| Formula | Functional | Nearest-neighbour C_ads–Ir_surf distance [Å] | Length of the longest C-C bond within the adsorbed species [Å] |
|---|---|---|---|
| adsorbed cyclo-CH2CH2CHCHCH2CHCHCH on the (100) surface of iridium | rev-vdW-DF2 | 2.13 | 1.53 |